ordered KAuSe1.5S0.5 (Amm2) was studied in PBEsol, where its cell volume per atom equals 26.4 A^3/atom.